Crystal & System & Functional & Remark & Reaction energy per molecule, averaged over the layer [eV] & ΔE$_{r}$ of re-attaching the weakest-held molecule [eV] \\
\hline
non-crystalline SiO$_{2}$ with 4.1 surface OH groups per square nanometer & full inhibitor layer of (dimethylamino)dimethyl(octyl)silane (bound by SiMe2(nOct)(NMe2) + H* → SiC10H23* + C2H7N), 1.45 nm² slab cell, inhibitor loading 2.8 molecules/nm² & rev-vdW-DF2//r2SCAN+rVV10 & r2SCAN+rVV10 missed its lab check on layers' densities and losses; one patch of a glass that a learned potential made; the slab has a lower form & -1.15 & -1.30 \\